Ni2Sn in P63/mmc, (11-20) surface, 8.5 Å film
functional: DFT-PBEsol
density of states within about 0.2 eV of the Fermi level: 0.740 states/eV per atom

Cu$_{2}$Pd$_{5}$Sb in I4/mmm, (100) slab, 8.1 Å thick
functional: DFT-PBEsol
density of states within about 0.2 eV of the Fermi level: 0.526 states/eV per atom

SnAs, (100) film, about 8 Å thick, with In for the outermost Sn
functional: DFT (LDA)
remark: doubtful
density of states within about 0.2 eV of the Fermi level: 0.385 states/eV per atom

AlAg$_{2}$Ti in P4/mmm
functional: r2SCAN+rVV10
density of states within about 0.2 eV of the Fermi level: 0.479 states/eV per atom
mean Fermi velocity: 6.167 10⁵ m/s
spin polarisation near the Fermi level: 10.13 %
largest spin moment on one atom: 1.056 μB

IrRhNi2Al4 in P4/mmm, (110) surface, 8.3 Å film
functional: DFT-r2SCAN
remark: doubtful
density of states within about 0.2 eV of the Fermi level: 0.408 states/eV per atom

CsCl-type TcV, (110) slab, 8.5 Å thick
functional: r2SCAN+SOC
density of states within about 0.2 eV of the Fermi level: 0.822 states/eV per atom

CuPd$_{3}$Ba$_{3}$ in C2/m, (001) slab, 14.9 Å thick
functional: DFT (LDA)
density of states within about 0.2 eV of the Fermi level: 0.331 states/eV per atom

YCaTeSe in R3m, (11$\bar{2}$0) slab, 8.4 Å thick
functional: r2SCAN+rVV10
density of states within about 0.2 eV of the Fermi level: 0.619 states/eV per atom

Sn$_{2}$GaLa$_{6}$ in P$\bar{6}$2m, (10$\bar{1}$0) slab, 7.1 Å thick
functional: AM05
density of states within about 0.2 eV of the Fermi level: 1.369 states/eV per atom

PdIr$_{4}$Sc$_{5}$ in P4/mmm
functional: BEEF-vdW
remark: doubtful
density of states within about 0.2 eV of the Fermi level: 0.288 states/eV per atom

WVGe$_{4}$ in P4/mmm
functional: rev-vdW-DF2
density of states within about 0.2 eV of the Fermi level: 0.377 states/eV per atom

Ta$_{3}$Se$_{4}$ in P6$_{3}$/m, (0001) slab, 8.5 Å thick
functional: BLYP
density of states within about 0.2 eV of the Fermi level: 0.784 states/eV per atom